formula	functional	remark	ΔE$_{rxn}$ (species adsorbed separately) [eV]
the reaction CH3CHCHCCH* → CH3CCHCCH* + H* on Mo(321)	RPBE//rev-vdW-DF2	not checked against measurements	-0.76
step in which adsorbed CH$_{2}$CHCH$_{2}$O and adsorbed O react to give adsorbed CH$_{2}$CHCHO and adsorbed OH on Ru(0001)	RPBE//rev-vdW-DF2	not checked against measurements	0.30